[harmonic transition-state theory on rev-vdW-DF2] surface reaction Ru(CO)4_ads → Ru(CO)3_ads + CO_ads on Ru(0001) with a H precoverage of 9.8 × 10¹⁴ atoms/cm², in-plane cell area 1.02 nm² (remark: this method missed its lab check on clean surfaces' barriers; may be too fast, as any rise to the separated fragments isn't counted): log10 of the reactive sticking probability at 300 °C, assuming no blocking by the layer = 0.0
[harmonic transition-state theory on optB88-vdW//rev-vdW-DF2] reaction Rh(C2H4)2(acac)* → Rh(CH3C(O)CHC(CH2)O)(C2H4)2* + H* on Rh(111) precovered with 6.4 CH3 per nm², 1.57 nm² cell, acac: acetylacetonate (remark: the same calculation in rev-vdW-DF2 missed its lab check on clean surfaces' barriers; the barrier may be too high, as the path starts above the reactants' lowest state; any barrier to entering the layer is left out; may be too fast, as any rise to the separated fragments isn't counted): log10 of the reactive sticking probability at 300 °C, assuming no blocking by the layer = -5.2